amorphous InGaZnO₄ quenched at 270 K/ps, O atom (bonded to 1 In, 1 Ga and 2 Zn; 3.36 Å from the defect) at an O vacancy (charge +2; the missing O was bonded to 2 In and 1 Zn; nearest metals Zn at 2.0 Å, In at 2.5 Å, In at 2.6 Å, Zn at 2.8 Å and Zn at 3.0 Å)
functional: r2SCAN
remark: such values missed their lab check; a learned potential made the glass; includes a lasting rearrangement of the glass
C_Q (e²qQ/h) of ¹⁷O: 4.97 MHz
asymmetry parameter η of the electric field gradient tensor: 0.31

amorphous mixed oxide of indium, gallium and zinc in the atomic proportions 2:3:1, O atom (bonded to 1 In and 2 Ga; 2.82 Å from the defect) at interstitial H (charge +1; as a hydroxyl; nearest metals In at 2.7 Å, In at 2.8 Å, In at 2.9 Å, In at 2.9 Å and In at 3.0 Å)
functional: LAK on r2SCAN geometries
remark: such values missed their lab check; a learned potential made the glass
C_Q (e²qQ/h) of ¹⁷O: 4.97 MHz

amorphous In-Zn mixed oxide with a molar In-to-Zn ratio of 5:1, O atom (bonded to 3 In; 2.25 Å from the defect) at interstitial H (charge -1; as a hydroxyl; nearest metals In at 2.4 Å, In at 2.7 Å, In at 2.7 Å, In at 2.7 Å and In at 2.8 Å)
functional: r2SCAN
remark: such values missed their lab check; a learned potential made the glass; it may ionize in a larger cell; metals trap two of the electrons, and in HSE06 such forms are almost never as stable as charge +1
C_Q (e²qQ/h) of ¹⁷O: 5.51 MHz
asymmetry parameter η of the electric field gradient tensor: 0.24

amorphous In-Ga mixed oxide with a molar In-to-Ga ratio of 1:1, O atom (bonded to 2 In and 2 Ga; to 1 In and 2 Ga without the defect; 2.53 Å from the defect) at interstitial H (charge -1; as H on metal; nearest metals In at 1.8 Å, Ga at 2.3 Å, Ga at 2.9 Å, In at 3.0 Å and Ga at 3.2 Å)
functional: HSE06 on r2SCAN geometries
remark: such values missed their lab check; a learned potential made the glass; usually not the lowest form at this charge
C_Q (e²qQ/h) of ¹⁷O: 2.61 MHz

amorphous In-Ga-Zn oxide (In:Ga:Zn = 1:3:2), O atom (bonded to 2 Ga and 1 Zn; 2.58 Å from the defect) at an O vacancy holding one H (charge -1; as H on metal; the missing O was bonded to 2 In, 1 Ga and 1 Zn; nearest metals Ga at 1.8 Å, In at 1.9 Å, Zn at 2.6 Å, In at 3.0 Å and Ga at 3.6 Å)
functional: LAK on r2SCAN geometries
remark: such values missed their lab check; a learned potential made the glass; it may ionize in a larger cell; metals trap two of the electrons, and in HSE06 such forms are almost never as stable as charge +1
C_Q (e²qQ/h) of ¹⁷O: 4.22 MHz

a-In₂O₃, O atom (bonded to 4 In; 2.61 Å from the defect) at an O vacancy holding one H (charge -1; as H on metal; the missing O was bonded to 3 In; nearest metals In at 1.4 Å, In at 1.9 Å, In at 2.3 Å, In at 3.1 Å and In at 3.8 Å)
functional: HSE06 on r2SCAN geometries
remark: such values missed their lab check; a learned potential made the glass; metals trap two of the electrons, and in HSE06 such forms are almost never as stable as charge +1; the sign means little, as η is near 1
C_Q (e²qQ/h) of ¹⁷O: -2.22 MHz

amorphous In-Zn mixed oxide with a molar In-to-Zn ratio of 2:1, O atom (bonded to 3 In and 1 Zn; 2.67 Å from the defect) at an O vacancy (charge +2; the missing O was bonded to 3 In and 1 Zn; nearest metals Zn at 1.9 Å, In at 2.1 Å, In at 2.4 Å, In at 2.9 Å and In at 3.3 Å)
functional: HSE06 on r2SCAN geometries
remark: such values missed their lab check; a learned potential made the glass; includes a lasting rearrangement of the glass
C_Q (e²qQ/h) of ¹⁷O: -2.02 MHz

amorphous mixed oxide of indium, gallium and zinc in the atomic proportions 1:3:6, O atom (bonded to 1 In and 3 Zn; 3.84 Å from the defect) at interstitial H (charge +1; as a hydroxyl; nearest metals Ga at 2.4 Å, In at 2.6 Å, In at 2.6 Å, Zn at 2.7 Å and Zn at 2.9 Å)
functional: LAK on r2SCAN geometries
remark: such values missed their lab check; a learned potential made the glass
C_Q (e²qQ/h) of ¹⁷O: 1.40 MHz

amorphous Ga2O3, O atom (bonded to 4 Ga; to 3 Ga without the defect; 2.13 Å from the defect) at an O vacancy (charge +2; the missing O was bonded to 3 Ga; nearest metals Ga at 1.8 Å, Ga at 2.2 Å, Ga at 2.4 Å, Ga at 2.4 Å and Ga at 3.2 Å)
functional: r2SCAN
remark: such values missed their lab check; a learned potential made the glass; includes a lasting rearrangement of the glass
C_Q (e²qQ/h) of ¹⁷O: -3.61 MHz
asymmetry parameter η of the electric field gradient tensor: 0.58

amorphous mixed oxide of indium, gallium and zinc in the atomic proportions 2:2:1, O atom (bonded to 3 Ga; 3.83 Å from the defect) at interstitial H (charge -1; as a hydroxyl; nearest metals Zn at 2.3 Å, Ga at 2.4 Å, Ga at 2.4 Å, In at 2.8 Å and In at 2.9 Å)
functional: HSE06 on r2SCAN geometries
remark: such values missed their lab check; a learned potential made the glass; it may ionize in a larger cell; metals trap two of the electrons, and in HSE06 such forms are almost never as stable as charge +1
C_Q (e²qQ/h) of ¹⁷O: 4.95 MHz

amorphous mixed oxide of indium, gallium and zinc in the atomic proportions 5:1:3, O atom (bonded to 3 In and 1 Zn at 2.06 to 2.46 Å), defect-free quenched configuration #3
functional: HSE06 on r2SCAN geometries
remark: such values missed their lab check; a learned potential made the glass
C_Q (e²qQ/h) of ¹⁷O: 3.57 MHz

amorphous In-Ga-Zn oxide (In:Ga:Zn = 5:1:6), O atom (bonded to 2 In and 2 Zn; 2.78 Å from the defect) at an O vacancy (charge 0; the missing O was bonded to 4 In; nearest metals In at 1.5 Å, In at 2.1 Å, In at 2.2 Å, In at 2.6 Å and Zn at 3.7 Å)
functional: r2SCAN
remark: such values missed their lab check; a learned potential made the glass
C_Q (e²qQ/h) of ¹⁷O: 2.12 MHz
asymmetry parameter η of the electric field gradient tensor: 0.56

amorphous mixed oxide of indium, gallium and zinc in the atomic proportions 1:2:1, O atom (bonded to 1 In and 2 Zn; 3.10 Å from the defect) at an O vacancy (charge 0; the missing O was bonded to 2 Ga and 1 Zn; nearest metals Zn at 1.6 Å, Ga at 1.6 Å, Ga at 1.6 Å, Ga at 3.1 Å and Ga at 3.3 Å)
functional: LAK on r2SCAN geometries
remark: such values missed their lab check; a learned potential made the glass
C_Q (e²qQ/h) of ¹⁷O: 5.29 MHz

amorphous Ga-Zn mixed oxide with a molar Ga-to-Zn ratio of 2:1, O atom (bonded to 3 Ga; 2.53 Å from the defect) at interstitial H (charge -1; as H on metal; nearest metals Ga at 1.7 Å, Ga at 1.8 Å, Ga at 3.2 Å, Ga at 3.3 Å and Ga at 3.6 Å)
functional: r2SCAN
remark: such values missed their lab check; a learned potential made the glass; usually not the lowest form at this charge; includes a lasting rearrangement of the glass
C_Q (e²qQ/h) of ¹⁷O: 5.99 MHz
asymmetry parameter η of the electric field gradient tensor: 0.34

amorphous mixed oxide of indium, gallium and zinc in the atomic proportions 4:1:1, O atom (bonded to 2 In, 1 Ga and 1 Zn; 2.94 Å from the defect) at interstitial H (charge +1; as a hydroxyl; nearest metals In at 2.7 Å, Ga at 2.7 Å, In at 2.7 Å, In at 2.8 Å and In at 2.9 Å)
functional: HSE06 on r2SCAN geometries
remark: such values missed their lab check; a learned potential made the glass
C_Q (e²qQ/h) of ¹⁷O: 3.39 MHz

amorphous mixed oxide of indium, gallium and zinc in the atomic proportions 4:2:3, O atom (bonded to 4 In; 2.66 Å from the defect) at interstitial H (charge -1; as H on metal; nearest metals Zn at 1.6 Å, In at 1.9 Å, In at 2.4 Å, In at 3.1 Å and In at 3.2 Å)
functional: LAK on r2SCAN geometries
remark: such values missed their lab check; a learned potential made the glass; usually not the lowest form at this charge; includes a lasting rearrangement of the glass
C_Q (e²qQ/h) of ¹⁷O: -3.53 MHz

amorphous mixed oxide of indium, gallium and zinc in the atomic proportions 1:4:1, O atom (bonded to 1 In and 2 Ga; 2.69 Å from the defect) at an O vacancy holding two H (charge 0; as two H on metals; the missing O was bonded to 3 Ga; nearest metals Ga at 1.8 Å, Ga at 2.0 Å, Ga at 2.4 Å, Ga at 2.8 Å and Zn at 3.2 Å)
functional: HSE06 on r2SCAN geometries
remark: such values missed their lab check; a learned potential made the glass
C_Q (e²qQ/h) of ¹⁷O: 6.05 MHz

amorphous mixed oxide of indium, gallium and zinc in the atomic proportions 3:1:2, O atom (bonded to 2 In and 1 Zn; to 3 In and 1 Zn without the defect; 3.31 Å from the defect) at an O vacancy holding two H (charge +2; as one H on metal and a hydroxyl; the missing O was bonded to 1 In, 1 Ga and 2 Zn; nearest metals Zn at 1.7 Å, Ga at 2.0 Å, Zn at 2.1 Å, In at 3.0 Å and Ga at 3.4 Å)
functional: LAK on r2SCAN geometries
remark: such values missed their lab check; a learned potential made the glass; includes a lasting rearrangement of the glass
C_Q (e²qQ/h) of ¹⁷O: 3.68 MHz

amorphous Ga-Zn mixed oxide with a molar Ga-to-Zn ratio of 1:2, O atom (bonded to 2 Ga and 1 Zn; 2.72 Å from the defect) at interstitial H (charge -1; as H on metal; nearest metals Zn at 1.6 Å, Zn at 1.8 Å, Ga at 2.8 Å, Ga at 2.9 Å and Ga at 3.1 Å)
functional: r2SCAN
remark: such values missed their lab check; a learned potential made the glass; usually not the lowest form at this charge
C_Q (e²qQ/h) of ¹⁷O: 5.16 MHz
asymmetry parameter η of the electric field gradient tensor: 0.64

amorphous mixed oxide of indium, gallium and zinc in the atomic proportions 1:1:2, O atom (bonded to 1 In and 3 Zn; 2.66 Å from the defect) at an O vacancy holding one H (charge +1; as H on metal; the missing O was bonded to 2 In and 2 Zn; nearest metals In at 1.9 Å, Zn at 2.5 Å, In at 2.6 Å, Zn at 3.0 Å and Zn at 3.4 Å)
functional: HSE06 on r2SCAN geometries
remark: such values missed their lab check; a learned potential made the glass
C_Q (e²qQ/h) of ¹⁷O: 2.76 MHz

amorphous In-Zn oxide (In:Zn = 1:3), O atom (bonded to 1 In and 3 Zn at 1.95 to 2.22 Å), defect-free, quenched sample 1
functional: r2SCAN with semicore states
remark: such values missed their lab check; a learned potential made the glass
C_Q (e²qQ/h) of ¹⁷O: 1.90 MHz

amorphous In-Ga mixed oxide with a molar In-to-Ga ratio of 3:1, O atom (bonded to 4 In; 2.79 Å from the defect) at an O vacancy holding one H (charge -1; as H on metal; the missing O was bonded to 2 In and 2 Ga; nearest metals Ga at 2.0 Å, In at 2.2 Å, In at 2.4 Å, Ga at 2.5 Å and Ga at 3.3 Å)
functional: r2SCAN
remark: such values missed their lab check; a learned potential made the glass; it may ionize in a larger cell; metals trap two of the electrons, and in HSE06 such forms are almost never as stable as charge +1; includes a lasting rearrangement of the glass
C_Q (e²qQ/h) of ¹⁷O: 0.89 MHz
asymmetry parameter η of the electric field gradient tensor: 0.35

amorphous In-Ga mixed oxide with a molar In-to-Ga ratio of 2:1, O atom (bonded to 4 In; to 3 In without the defect; 2.77 Å from the defect) at interstitial H (charge -1; as H on metal; nearest metals In at 1.9 Å, Ga at 2.4 Å, In at 2.6 Å, Ga at 2.9 Å and In at 3.0 Å)
functional: r2SCAN
remark: such values missed their lab check; a learned potential made the glass; usually not the lowest form at this charge; the sign means little, as η is near 1
C_Q (e²qQ/h) of ¹⁷O: -2.82 MHz
asymmetry parameter η of the electric field gradient tensor: 0.92

amorphous Ga-Zn oxide (Ga:Zn = 5:1), O atom (bonded to 3 Ga; 2.66 Å from the defect) at an O vacancy holding two H (charge 0; as two H on metals; the missing O was bonded to 2 Ga and 2 Zn; nearest metals Zn at 1.8 Å, Ga at 2.0 Å, Ga at 2.1 Å, Zn at 2.3 Å and Ga at 3.3 Å)
functional: r2SCAN
remark: such values missed their lab check; a learned potential made the glass
C_Q (e²qQ/h) of ¹⁷O: 5.47 MHz
asymmetry parameter η of the electric field gradient tensor: 0.26

amorphous In-Zn oxide (In:Zn = 1:5), O atom (bonded to 1 In and 3 Zn; 3.59 Å from the defect) at an O vacancy holding one H (charge -1; as H on metal; the missing O was bonded to 4 Zn; nearest metals Zn at 1.8 Å, Zn at 1.9 Å, Zn at 2.1 Å, Zn at 2.7 Å and Zn at 3.1 Å)
functional: LAK on r2SCAN geometries
remark: such values missed their lab check; a learned potential made the glass; it may ionize in a larger cell; metals trap two of the electrons, and in HSE06 such forms are almost never as stable as charge +1
C_Q (e²qQ/h) of ¹⁷O: -2.75 MHz

amorphous In-Ga mixed oxide with a molar In-to-Ga ratio of 1:5, O atom (bonded to 3 Ga at 1.84 to 2.24 Å), defect-free quenched configuration #2
functional: r2SCAN with semicore states
remark: such values missed their lab check; a learned potential made the glass
C_Q (e²qQ/h) of ¹⁷O: 4.98 MHz

amorphous mixed oxide of indium, gallium and zinc in the atomic proportions 1:1:4, O atom (bonded to 1 In, 1 Ga and 1 Zn; 3.20 Å from the defect) at an O vacancy (charge 0; the missing O was bonded to 1 In, 1 Ga and 1 Zn; nearest metals In at 1.9 Å, Zn at 2.0 Å, Ga at 2.0 Å, Zn at 3.2 Å and Zn at 3.3 Å)
functional: HSE06 on r2SCAN geometries
remark: such values missed their lab check; a learned potential made the glass; it may ionize in a larger cell
C_Q (e²qQ/h) of ¹⁷O: 3.71 MHz

amorphous In-Ga-Zn oxide (In:Ga:Zn = 2:1:1), O atom (bonded to 3 In at 2.03 to 2.16 Å), defect-free, quenched sample 4
functional: LAK on r2SCAN geometries
remark: such values missed their lab check; a learned potential made the glass
C_Q (e²qQ/h) of ¹⁷O: 4.98 MHz